DFT results

| compound | symmetry | theory | remark | lattice thermal conductivity κ_a at 300 K from r2SCAN BTE calculations [W/m-K] | component of the lattice thermal conductivity tensor along b at 300 K (DFT-r2SCAN, BTE) [W/m-K] | phonon thermal conductivity along the c axis at 300 K from r2SCAN Boltzmann transport calculations [W/m-K] | isotope-pure κ_ph at T = 300 K, averaged over directions (BTE, r2SCAN) [W/m-K] | highest principal lattice thermal conductivity (LTC) at 300 K from an r2SCAN phonon BTE calculation [W/m-K] |
|---|---|---|---|---|---|---|---|---|
| gallium bismuth arsenide Ga2BiAs | I-42d | r²SCAN+rVV10 | without scattering by electrons | 11.43 | 11.43 | 10.29 | 11.10 | 11.43 |